Formula	Space group	Method	Remark	Result
monolayer ZrNBr stacked on monolayer MoS2	-	r²SCAN+rVV10	-	interfacial binding energy (Eb) 15.4 meV/Å^2; d_interlayer 3.47 angstrom; potential step due to the interface dipole -0.0680 eV
orthorhombic NiSi(011)/orthorhombic MgSiN2(100)	-	r²SCAN+rVV10	-	minimum atom–atom distance between film and substrate 1.77 angstrom; interface dipole potential step ΔV 1.38 eV
cubic CdS(110) on cation-ordered rock-salt Li3NbO4(110)	-	r²SCAN+rVV10 with HSE06 band edges	-	hole barrier from the film into the substrate 1.41 eV; electron barrier from the substrate into the film -1.96 eV
CdIn2GeN4	#121	DFT-HSE06	-	Nv*K* (electrons, HSE06) 0.9; HSE06 electron effective mass along the lightest direction 0.11 m_0; HSE06 electron effective mass along the heaviest direction 0.13 m_0; min[E_CB2(k) − E_CB1(k)] for k near the CBM (HSE06) 2.85 eV; assured n-type complexity factor calculated with the HSE06 hybrid functional 0.9; assured DOS mass md* for electrons from HSE06 0.11 m_0
PtTl2	#140	DFT-r2SCAN	the crystal is unstable	energy liberated by reaction with solid Al 2.46 eV per Al atom
F-43m ZnS(110) on Pnma GdGaO3(001), fit 2	-	r²SCAN+rVV10 with HSE06 band edges	4f levels left out	hole barrier from the film into the substrate 1.74 eV; electron barrier from the substrate into the film -0.678 eV
Au(111) bonded to CaF2(110)	-	r²SCAN+rVV10	this method failed a lab check: a work of adhesion's change between two substrates	reversible work per unit area to separate the interface into two free surfaces 0.480 J m-2; work of adhesion Wad (at most 2γ_metal) 0.478 J m-2; contact angle 128 degrees
Fm-3m Au(111) on Fm-3m CaO(100)	-	r²SCAN+rVV10	this method failed a lab check: work of separation	work per unit area to separate the interface into two free surfaces 0.786 J m-2